First-principles data

formula	case	method	remark	workfunction [eV]
TiTe2	sheet	HSE06	doubtful: this k-mesh is coarse for a metal	4.7